Computed values

With GGA-PBEsol, we obtain for NbNiGe (Pnma) an incompressibility of 209 GPa.

Calculations on Th3Tl5 (Cmcm) with r²SCAN yield an incompressibility of 76 GPa.

With r²SCAN, we obtain for LaRhAs (I41md) an incompressibility of 113 GPa.

Calculations on Ag₅Au₃S₄ (P1) with r²SCAN yield an incompressibility of 30 GPa.

With r2SCAN+rVV10, we obtain for La₆GaSi₂ (P6̄2m) an incompressibility of 53 GPa.

Calculations on Bi₃Sb (R3m) with r2SCAN+rVV10 yield an incompressibility of 36 GPa.

With r2SCAN+rVV10, we obtain for Mg₂Ge₃O₈ (C2/m) an incompressibility of 165 GPa.

Calculations on Pt8Ag (P-31m) with r²SCAN yield an incompressibility of 250 GPa.